DFT results

Within r2SCAN+U+rVV10, the potassium copper manganese bromide K<sub>2</sub>Cu<sub>2</sub>MnBr<sub>6</sub> [C2/m, monoclinic] is found to have a distance between the nearest copper and bromine atoms of 2.35 Å, a distance between the nearest manganese and bromine atoms of 2.68 Å and a distance between the nearest potassium and bromine atoms of 3.23 Å.
Within DFT (r2SCAN), NaLi2RhCl6 [R3, no. 146] is found to have a distance between the nearest rhodium and chlorine atoms of 2.34 Å, a distance between the nearest lithium and chlorine atoms of 2.48 Å and a distance between the nearest sodium and chlorine atoms of 2.69 Å.
Within r2SCAN+rVV10, RbAtBr<sub>2</sub> [R-3m, rhombohedral] is found to have a distance between the nearest astatine and bromine atoms of 2.79 Å and a distance between the nearest rubidium and bromine atoms of 3.41 Å.
Mn2NiPd5 [I4/mmm] was studied in DFT (r2SCAN), where its distance between the nearest manganese and palladium atoms equals 2.71 Å, its distance between the nearest nickel and palladium atoms equals 2.71 Å and its NN Pd–Pd separation equals 2.71 Å.
the europium carbide EuC<sub>10</sub> [Im-3, cubic] was studied in DFT (r2SCAN), where its NN C–C separation equals 1.42 Å and its distance between the nearest europium and carbon atoms equals 2.97 Å.
MnPtGeO<sub>6</sub> [P-31c, trigonal] was studied in r2SCAN+U, where its distance between the nearest germanium and oxygen atoms equals 1.89 Å, its distance between the nearest manganese and oxygen atoms equals 1.95 Å and its distance between the nearest platinum and oxygen atoms equals 1.99 Å.
Within DFT (r2SCAN), Sr2CaZn9 [R-3m] is found to have a NN Zn–Zn separation of 2.60 Å, a distance between the nearest calcium and zinc atoms of 3.22 Å and a distance between the nearest strontium and zinc atoms of 3.25 Å.
the sodium copper bromide NaCuBr<sub>4</sub> [P2<sub>1</sub>/c, monoclinic] was studied in r2SCAN+rVV10, where its distance between the nearest copper and bromine atoms equals 2.33 Å and its distance between the nearest sodium and bromine atoms equals 2.88 Å.